BiSbSe4 in Cm, #8 was studied in r2SCAN+rVV10, where its bulk modulus equals 30 GPa.
Within r2SCAN+U, Ra2BaCoO4(O2) in C2/c is found to have a bulk modulus of 51 GPa.
Within r2SCAN+U, TiV2O7 in Pna21 is found to have a bulk modulus of 38 GPa.
Within r2SCAN meta-GGA, Ga4Hf3Ge2O16 in C2/m, #12 is found to have a bulk modulus of 200 GPa.
potassium aurate(III) in Cmce, #64 was studied in r2SCAN meta-GGA, where its bulk modulus equals 44 GPa.
LuScTe2 in P-3m1, #164 was studied in r2SCAN+rVV10, where its bulk modulus equals 70 GPa.
Ta5W4B2 in P4/mbm, #127 was studied in r2SCAN meta-GGA, where its bulk modulus equals 267 GPa.
Within r2SCAN meta-GGA, bixbyite aluminium oxide in Ia-3, #206 is found to have a bulk modulus of 235 GPa. Measurements on Al2O3 (phase not stated) find a bulk modulus of 263 GPa.